Simulation summary

compound & symmetry & theory & number of electrons in occupied 3d states per Ti atom & titanium 3d band centre (filled states only, Fermi level at zero) [eV] & number of electrons in occupied 4s states per Ga atom & gallium 4s band centre (filled states only, Fermi level at zero) [eV] & number of electrons in occupied 4p states per Ga atom & gallium 4p band centre (filled states only, Fermi level at zero) [eV] \\
\hline
Ti12Ga3Sn & Pmmm, No. 47 & r²SCAN & 2.9 & -1.31 & 1.2 & -6.98 & 2.8 & -2.48 \\